At the a mean-field microkinetic model on optB88-vdW//rev-vdW-DF2 (worse than guessing on published processes) level, thermal ALD of MoSi2 on Si-terminated tetragonal MoSi2(112) from MoO2Br2, then SiCl4, then H2 (doses: 10 Pa for 2 s then 100 Pa for 10 s then 100 Pa for 10 s, with 5 s purges) (remark: this model missed its lab check; some by-products' volatility is assumed; saturation is unsure, as dense layers rebuild the surface; no growth of MoSi2, with solid SiO2 favoured; that may be false, as this functional puts deposition too far uphill) shows a net growth per cycle (GPC) of Mo at 100 °C of 0.00 atoms/nm², a net growth per cycle (GPC) of Si at 100 °C of 0.00 atoms/nm², a net growth per cycle (GPC) of Mo at 200 °C of 0.00 atoms/nm², a net growth per cycle (GPC) of Si at 200 °C of 0.00 atoms/nm², a net growth per cycle (GPC) of Mo at 300 °C of 0.00 atoms/nm² and a net growth per cycle (GPC) of Si at 300 °C of 0.00 atoms/nm².